DFT results

crystal  case  method  remark  ¹⁷⁷Hf Fermi contact hyperfine interaction [MHz]  axial part (A∥ − A$_{iso}$)/2 of the ¹⁷⁷Hf hyperfine tensor [MHz]
baddeleyite-type hafnium(IV) oxide  $\mathrm{Au_{Hf}}$, charge -2, spin 1/2, about C1 symmetry, nucleus: Hf with 7 O at 1.99 to 2.27 Å, 3.66 Å from the atom with the most spin  hybrid DFT (HSE06)  hardly checked against measurements for such a metal; the isotropic part lacks core polarization  8.51  0.74